Simulation summary

monoclinic ZrO2 (space group P21/c, monoclinic), Cl(O)-Si(Zr) pair, charge -1, on the O site with 3 Zr at 2.05 to 2.16 Å, atom: Si with 3 O at 1.68 to 1.78 Å, part of the defect / r2SCAN ΔSCF (remark: such values missed their lab check; the frozen core may make Si's shifts 10 to 20% too large) / Si 2p core-level binding energy shift relative to substitutional Si on the Zr site in charge state 0 -1.94 eV / initial-state contribution to the Si 2p core-level shift relative to substitutional Si on the Zr site in charge state 0 -1.36 eV / final-state relaxation contribution to the Si 2p BE shift (reference: Si on the Zr sublattice at charge 0) -0.58 eV
O vacancy near the SiO2/Si0.5Ge0.5(001) interface, Si0.5Ge0.5 coherently strained to Si, layer: amorphous SiO2, distance from interface 1: 4.2 Å, bonded atoms: 2 Si / HSE (remark: one site in one model) / total spin moment in charge state 0 0.00 μB / shortest Si-Si distance across the vacancy in charge state 0 2.42 Å
bare GaN(10-10), reaction SiH3(NiPr2) → SiH3* + NiPr2* (dissociative adsorption), 0.99 nm² cell / RPBE//r2SCAN+rVV10 (remark: not checked against measurements) / reactant adsorption energy (negative if bound) 0.59 eV
α-cristobalite SiO2(101) surface with 4.9 single silanol groups per nm², loss peak (mostly the O-H stretch of weakly hydrogen-bonded OH bonded to Si; the higher in wavenumber of 2 such) in the infrared difference spectrum (after less before, reacting groups only, field normal to the surface, 20 cm-1 line width) of the step O-H* + HfI4 → O-HfI3* + HI, 1.6 nm² surface cell / r2SCAN+rVV10 (remark: not checked against measurements; the product may have lower forms) / IR intensity loss per cell (equivalent single line of the same peak height) 11 km/mol
zincblende Si0.5Ge0.5, Nb(Si), an ordered alloy, charge 0, spin 1/2, about D2d symmetry, nucleus: Nb with 4 Ge at 2.54 Å, part of the defect and with the most spin / PBEsol on HSE06 geometries (remark: not checked against measurements) / ⁹³Nb quadrupole coupling constant e²Qq/h -41.8 MHz
clean Si(001)-(2×1) surface, band of the Si-H stretch of SiH bonded to three Si (one mode per cell) at the reacting site after the step GeH3CH3(g) → GeH2CH3* + H* (at the two atoms of one dimer (bare Si and bare Si)), 2.4 nm² surface cell / r2SCAN+rVV10 (remark: the product may have lower forms) / harmonic vibrational frequency 2157 cm^-1 / anharmonic wavenumber estimated from a Morse potential 2077 cm^-1 / harmonic wavenumber with deuterium substituted for hydrogen 1551 cm^-1
bare Ge(100), with buckled dimers (p(2×2)), surface Ge atom (bonded to 3 Ge, and to Co of the adsorbate; 0.5 Å below the adsorbate-free surface's top heavy atom) beside intact adsorbed dicobalt hexacarbonyl tert-butylacetylene, coverage 0.78 per nm² / PBEsol ΔSCF on r2SCAN+rVV10 geometries (remark: its lab check passed, but had no case like this; partly dissociated, with a bond stretched by over 18%; a 3p hole stands in for the 3d one) / E_B(Ge 3d5/2) (adsorbate-free surface E_vac = 0, calibrated to one experimental line) 33.84 eV / Ge 3d5/2 BE shift from the substrate signal 0.02 eV
HfZrO4 (space group Pc), Fe on Hf's site, net spin 5 μB at charge -1 and 4 μB at charge -2 / DD-r2SCAN / (2-/-) double acceptor level above the valence band 3.87 eV / (2-/-) double acceptor level below the conduction band 2.46 eV